Calculated properties

Crystal; Symmetry; System; Theory; Vacuum work function [eV]
TlPd₅Sb₃; Cmcm; (021) face; DFT-r2SCAN; 4.28
Hf3N; R-3c; (11-23) surface; r2SCAN+rVV10; 4.04
Heusler SnPd₂Dy; -; (100) face; DFT-r2SCAN; 4.05
Ta₃Zr₂Si₄; P2₁/c; (100) face; DFT-r2SCAN; 4.67
ZnAgBa; P6₃/mmc; (112̄4) face; DFT-r2SCAN; 2.56
Sn₄Ag₄Ce₃; Immm; (011) face; DFT-r2SCAN; 3.72
AuZr; P4/mmm; (110) face; DFT-r2SCAN; 3.77
Cu₄KSe₃; P4/mmm; (102) face; DFT-r2SCAN; 4.57
Ba19Ga9N9; C2/m; (11-1) surface; r2SCAN+rVV10; 2.24
AlPt₂Y; P6₃/mmc; (101̄3) face; DFT-r2SCAN; 3.85
Fe₃MnZr₂; R3̄m; (213̄1) face; DFT-r2SCAN; 3.56
HgGeS; Pmmn; (011) surface; r2SCAN+rVV10; 4.40
HfY₄N₄; R3̄m; (101̄4) face; DFT-r2SCAN; 2.83
Co₂ScGe; Fm3̄m; (210) face; DFT-r2SCAN; 3.80
Co₅Sc₆; Immm; (001) face; DFT-r2SCAN; 3.33
FeB-type YCu; Pnma; (101) surface; DFT-r2SCAN; 2.72
GaCo₄Fe₇; P1̄; (121̄) face; DFT-r2SCAN; 4.82
IrHf₂N₂; I4/mmm; (001) face; DFT-PBEsol; 2.35
Fe₂ScBC; Cmcm; (112) face; DFT-r2SCAN; 4.12
TiHf₂N; Immm; (010) face; DFT-r2SCAN; 3.41
Sn₂Cu₄Ca; I4/mcm; (110) face; DFT-r2SCAN; 3.05
ordered Zr₀.₂₅Ti₀.₇₅N; Cmmm; (201) face; r2SCAN+rVV10; 2.58
La₅Sb₄I; Immm; (011) face; r2SCAN+rVV10; 3.04
In₂SbTe₃; Immm; (010) face; RPBE; 4.23
SnLaO; P4/nmm; (101) face; DFT-r2SCAN; 3.25
CuSi; Immm; (110) surface; DFT-r2SCAN; 4.79
ZnZr₃N; Cmcm; (011) face; DFT-r2SCAN; 3.55
Sc₃P₂S; Immm; (103) face; DFT-r2SCAN; 3.40
Al₆Co₅Mn; Cmmm; (110) face; DFT-r2SCAN; 4.20
AsTe; Fm3̄m; (210) face; DFT-r2SCAN; 4.40
Sn₂HgAs₂; R3̄m; (101̄4) face; r2SCAN+rVV10; 4.68
V₃AsO; Cmcm; (110) face; DFT-r2SCAN; 3.64